hybrid DFT (HSE06) predicts that Cd on Ga's site next to Cd on Ga's site in zinc-blende GaP (F-43m) (charge -1, spin 1/2, about C2v symmetry, nucleus: P with 3 Ga at 2.33 to 2.35 Å and 1 Cd at 2.53 Å, 3.92 Å from the atom with the most spin, mean of 2 alike) (remark: the isotropic part lacks core polarization) has a smallest-magnitude principal value of the ³¹P hyperfine tensor of 27.4 MHz, a ³¹P hyperfine parameter Ayy (principal value of intermediate magnitude) of 28.7 MHz and a ³¹P principal hyperfine coupling constant (largest in magnitude) of 173 MHz.